Hf3ZrMo2N6 (space group R3) by SevenNet-0 (machine-learned potential) → formation energy per atom -1.10 eV per atom
Zn$_5$SSe$_2$Te$_2$ (space group R3m) by SevenNet-0+D3(BJ) (machine-learned potential) → formation energy per atom -0.57 eV per atom